Calculated properties

When Hf<sub>4</sub>ScNb<sub>11</sub>C<sub>16</sub> in Immm, #71 is calculated with r2SCAN meta-GGA, the length of lattice vector a is 6.395 Å, the lattice constant b is 9.048 Å and the unit-cell edge length c is 12.80 Å.